At the GGA-PBEsol level, ⅔ H + ⅓ F on Si(111) at −2.5% strain (remark: counted from the hydrogen-terminated face) shows a change in surface stress (Δf) of -0.0904 N/m. At the VASP (PBE) level, the (111) surface of diamond fully terminated with equal numbers of fluorine, hydrogen and nitrogen atoms (remark: counted from the hydrogen-terminated face) shows a change in surface stress (Δf) of 5.47 N/m. At the DFT code (LDA) level, 1:1:1 Cl/H/NH2-terminated 3C-SiC(111) (Si face) (remark: counted from the hydrogen-terminated face) shows a change in surface stress (Δf) of -0.896 N/m. At the GGA-PBEsol level, ⅔ F + ⅓ Cl on the Si face of 3C-SiC(111) at +2% strain (remark: counted from the hydrogen-terminated face) shows a change in surface stress (Δf) of -0.315 N/m.